{"compound": "amorphous InGaZnO4 of low density (5.53 g/cm³)", "system": "In atom (bonded to 6 O; 3.07 Å from the defect) at interstitial H (charge +1; as a hydroxyl; nearest metals In at 2.6 Å, Zn at 2.7 Å, In at 2.8 Å, Ga at 3.0 Å and In at 3.1 Å)", "method": "HSE06 on r²SCAN geometries", "remark": "such values missed their lab check, which had only other elements; a learned potential made the glass", "quadrupole coupling C_Q of ¹¹⁵In [MHz]": -159}